Calculated properties

| Crystal | Symmetry | System | Method | Result |
|---|---|---|---|---|
| AlVO4 (aluminum vanadate) | F-43m, #216 | - | HSE06 hybrid DFT | calculated widest gap in the density of states around E_F 4.961 eV; calculated gap between the highest occupied and lowest unoccupied levels 4.961 eV |
| Ag2CuAsS4 | I-4, #82 | Ag-site Au (site 1 of 2), 1/8 substitution | DFT (PBEsol) | substitutional energy 0.5 eV |
| PbMn2Br6 | C2/m | sheet, 1 layer | HSE06+D3(BJ) | magnetic moment 1.1 μB per atom |
| In7PAs4Sb2 | P1, #1 | neutral As on the In site (site 4 of 7), simulation box of 28 atoms | HSE06 hybrid DFT | calculated gap between the highest occupied and lowest unoccupied levels 0.146 eV |